otherwise clean Ge(001)-2×1 under +1.5% in-plane strain, reaction H* + H* → H2(g) (recombinative desorption) at the two atoms of one dimer (Ge-H and Ge-H), cell cross-section 2.64 nm² parallel to the surface; rev-vdW-DF2//r²SCAN+rVV10 (remark: r2SCAN+rVV10 missed its lab check on barriers); Ea: 1.69 eV; backward barrier from the adsorbed products: 0.92 eV
amorphous In-Ga-Zn-O (In:Ga:Zn = 5:1:3), O atom (neighbours Ga at 1.88 Å (which has 5 O), Zn at 1.90 Å (3 O), In at 2.22 Å (6 O), In at 2.51 Å (6 O); 3.14 Å from the defect) at an O vacancy holding one H (charge +1; as H on metal; the missing O was bonded to 1 Ga and 2 Zn; nearest metals Ga at 1.8 Å, Zn at 2.0 Å, Zn at 2.3 Å, Zn at 2.9 Å and Zn at 3.2 Å); r²SCAN ΔSCF (remark: not checked against measurements; a learned potential made the glass; without the cell's charged background, about 0.2 eV higher per unit of positive charge); O 1s XPS binding energy shift vs. the mean over O atoms in the defect-free film: 0.41 eV
fluorinated monoclinic ZrO2(001), with 7.5 bridging F per nm², recoil ejection of O from the surface, kick along the outward normal to the O atom, which has 2 O-Zr bonds to the surface and lies 0.22 Å below the highest atom, 1.07 nm² cell at 0 K; DFT-r2SCAN; mean length of its O-Zr bonds to the surface (before the kick): 1.96 Å; Bader partial charge on the recoil oxygen atom before it is kicked: -1.17 e; average Bader charge on the bonded Zr neighbours prior to recoil: 2.67 e
Nb(CH3)3Cl2* + SiH3* -> Nb(CH3)3Cl* + SiH3Cl* on Si-terminated NbSi2 (10-12); rev-vdW-DF2 (remark: this method missed its lab check; the barrier may be too low, as DFT didn't follow the whole path); reaction barrier referenced to the separately adsorbed reactants: 1.00 eV
the reaction CF3C(O)CC(CF)O* → CC(O)CC(CF3)O* + F* on Al-terminated θ-CuAl2(001); r²SCAN+rVV10//rev-vdW-DF2 (remark: not checked against measurements; the surface itself rearranges); reaction energy relative to isolated adsorbed species, without coadsorbate interactions: -1.74 eV
Me3SiCl/Co(0001) (clean surface), molecular adsorbate, areal density 1.19 nm⁻²; r²SCAN+rVV10 (remark: at best metastable, as a reacted form is lower in r2SCAN+rVV10); net charge of the adsorbed species by Bader partitioning: -0.02 e; adsorbate-induced work-function shift, Δφ: -1.36 eV; modulus of the adsorbate's Hirshfeld-projected spin magnetic moment: 0.05 μ_B
Cl interstitial in an amorphous In-Ga mixed oxide (In:Ga = 1:2 by moles of metal), relative to ½Cl2 with EF at the conduction band minimum, for a site whose q = -1 configuration is chloride, Cl bridging Ga at 2.47 Å and In at 2.50 Å; DD-PBE0 (remark: a learned potential made the glass; not checked against measurements; one site in one model); formation energy in charge state -1: -0.85 eV
tetragonal (P42/nmc) ZrO2 co-doped with Y on 6.25% and Sc on 6.25% of the cation sites, with compensating vacancies on 3.12% of the O sites, zero stress, one Zr28Y2Sc2O62 special quasirandom structure (SQS); HSE06 on r²SCAN+rVV10 geometries (remark: the same calculation in r2SCAN+rVV10 missed its lab check; a more distorted form of the stress-free polar phase is lower); ΔE vs. Pca2_1: -15.1 meV per formula unit
Al7BN8 in Cm, Sb_Al defect, alloy with ordered site occupancy, 4b crystallographic site with 4 adjacent nitrogen atoms, 1.90 Å away on average; r²SCAN with HSE06 band edges; highest stable charge state: 2 e
lanthanum-doped Al0.75Sc0.25N, hexagonal BN-like polymorph with planarity enforced, 16.7% cation-site doping, +2% biaxial strain relative to the wurtzite phase's (0001) plane, one Al28Sc12La8N48 SQS cell; DFT-PBEsol (remark: not checked against measurements); lattice parameter a: 3.435 Å; unit-cell parameter c: 4.681 Å
ZnO(0001) (wurtzite, hydroxylated, bridging OH 5.6/nm²), band of the rock of CH3 bonded to Si (the highest in wavenumber of 3 such; 3 modes per cell) at the reacting site after the step O-H* + SiMe3(NMe2) → O-SiMe3* + HNMe2, cell covering 1.1 square nanometres; rev-vdW-DF2 (remark: not checked against measurements; the slab has an unscreened polarization field; the product may have lower forms); IR intensity per cell from the dynamic dipole normal to the surface: 3.6 km/mol
the aqueous oxidation of the Si-Si bond of SiH3-SiH3 (a cluster model of silicon) by H2O2, 3 further explicit waters, etchant at 1 mol/L, multistep oxidation; r²SCAN-D4/SMD//B3LYP-D4 (remark: this method missed its lab check; the change with temperature is unreliable); common logarithm of the transition-state theory (TST) rate per bond per second in 1 molar etchant at 80 °C: -1.9
amorphous In-Ga-Zn-O (In:Ga:Zn = 1:1:2), In atom (with a share of the trapped electrons; neighbours O at 2.13, 2.15, 2.19 and 2.31 Å; nearest metal Zn at 2.72 Å; 4.12 Å from the defect) at interstitial H (charge -1; as a hydroxyl; nearest metals Zn at 2.5 Å, In at 2.6 Å, Zn at 2.6 Å, Zn at 2.9 Å and Zn at 3.0 Å); LAK on r²SCAN geometries (remark: such values missed their lab check, which had only other elements; a learned potential made the glass; it may ionize in a larger cell; metals trap two of the electrons, and in HSE06 such forms are almost never as stable as charge +1; includes a lasting rearrangement of the glass); ¹¹⁵In NQCC (C_Q): -307 MHz; electric-field-gradient (EFG) asymmetry η: 0.31
CH3CCH* dissociation to CH2CCH* + H* on Si-terminated IrSi(011) (cell axes ordered b < a < c); harmonic transition-state theory on rev-vdW-DF2 (remark: this method missed its lab check on barriers); log10 kf(200 °C) in s⁻¹: 3.7; log10 kf(300 °C) in s⁻¹: 5.3; log10 kf(400 °C) in s⁻¹: 6.4; log₁₀(k_−1/s⁻¹), reverse step, per site with θ = 1 for each reacting adsorbate, T = 300 °C: 8.6; log10 of the probability of reaction per surface impingement from the gas at 300 °C: 0.0
gas-phase dissociative electron attachment e⁻ + Si(NEtMe)(OMe)3 → Si(OMe)3⁻ + NEtMe; ωB97M-V//ωB97X-D3(BJ) (remark: not checked against measurements); thermodynamic energy threshold E_thr at 0 K: 2.90 eV
the reaction cyclo[C(O)CH2CHCHCHCH2CH2CH]* → cyclo[C(O)CH2CHCHCHCHCH2CH]* + H* on Cu(111); harmonic transition-state theory on optB88-vdW//rev-vdW-DF2 (remark: the same calculation in rev-vdW-DF2 missed its lab check on barriers); log10 kf(200 °C) in s⁻¹: 5.9; log10 kf(300 °C) in s⁻¹: 7.2; log10 kf(400 °C) in s⁻¹: 8.2; log₁₀(k_−1/s⁻¹), reverse step, per site with θ = 1 for each reacting adsorbate, T = 300 °C: 8.5
amorphous In-Ga-Zn-O (In:Ga:Zn = 10:1:1), O atom (bonded to 3 In and 1 Ga; 3.03 Å from the defect) at an O vacancy (charge 0; the missing O was bonded to 2 In and 1 Ga; nearest metals In at 1.7 Å, In at 1.8 Å, Ga at 2.2 Å, In at 3.6 Å and Zn at 3.8 Å); HSE06 on r²SCAN geometries (remark: such values missed their lab check; a learned potential made the glass; it may ionize in a larger cell); ¹⁷O quadrupolar coupling constant C_Q: -2.32 MHz
the reaction CH3CHCH2* → CH2CHCH2* + H* on Co/Si-terminated CoSi(100) precovered with 15.4 Si per nm², 1.17 nm² cell; rev-vdW-DF2 (remark: this method missed its lab check on clean surfaces' barriers; the surface itself rearranges; the barrier may be too high, as the path starts above the reactants' lowest state; the layer rearranges into a higher form than its reference, and a lower one may exist); ETS − EIS, with the adsorbed reactant as initial state: 1.78 eV
layered hexagonal (held flat) AlN with Lu on 16.7% of the cation sites, stress-free, one quasi-random Al40Lu8N48 cell; HSE06 on r²SCAN+rVV10 geometries (remark: this method missed its lab check); calculated bandgap (counting any defect levels): 3.60 eV
gaseous SiH3(OMe), name: methoxysilane; binary-encounter-Bethe (BEB) theory on Hartree-Fock orbitals with an ωB97M-V threshold (remark: not checked against measurements); Maxwellian-averaged ionization rate coefficient at an electron temperature of 2 eV: 1.1e-16 m³/s; Maxwellian-averaged ionization rate coefficient at an electron temperature of 3 eV: 1.1e-15 m³/s; Maxwellian-averaged ionization rate coefficient at an electron temperature of 5 eV: 8.7e-15 m³/s; Maxwellian-averaged ionization rate coefficient at an electron temperature of 10 eV: 5.1e-14 m³/s
N on O's site in amorphous InGaZnO4 (cooled at 270 K/ps), at an O site originally bonded to Ga at 1.88 Å, In at 2.08 Å, Zn at 2.28 Å, In at 2.36 Å; DFT-r2SCAN (remark: a learned potential made the glass; not checked against measurements, and a related check on crystals missed; a single hole may be bound too weakly; one site in one model); Ec − ε(0/-1): 0.83 eV; ε(0/-1) − Ev: 0.65 eV
near-interfacial V_O defect with one H atom added, a-SiO2 on a-InGaZnO4, z = 1.6 Å into amorphous SiO2, with z = 0 at interface 1; DFT-r2SCAN (remark: one site in one model; the passivant doesn't stay bonded at the defect; an unsure charge correction; not checked against measurements); binding energy (positive if bound) relative to interstitial H 4.1 Å into the amorphous SiO2, Fermi level at the VBM of amorphous InGaZnO4: 0.11 eV; binding energy (positive if bound) relative to interstitial H 4.1 Å into the amorphous SiO2, Fermi level at mid-gap of amorphous InGaZnO4: 0.11 eV; energy to release H to an interstitial site 4.1 Å into amorphous SiO2, Fermi level at the CBM of amorphous InGaZnO4: 0.11 eV
reaction in which ClO⁻ in water oxidizes the silicon–silicon bond of the Si model cluster Si(OH)3-SiH3, one-step oxidation, [etchant] = 1 M, 3 extra explicit H2O; B3LYP-D4/C-PCM (remark: this method missed its lab check); Gibbs free energy increase at 25 °C between the two points that define the ωB97M-V barrier: 43.6 kJ/mol
Pd_Si in TiSi2(111) (C54 phase, Si termination, depth 3.1 Å), lattice constants ordered a < b < c; rev-vdW-DF2 (remark: the clean surface is partly reconstructed); h_Pd above the clean-surface top atomic plane: -3.07 Å; Pd offset from the lattice site: 0.05 Å; distance from the palladium atom to its nearest silicon neighbor: 2.52 Å; distance from the palladium atom to its nearest titanium neighbor: 2.69 Å; net Bader charge of Pd: -0.92 e; maximal displacement magnitude among host atoms: 0.18 Å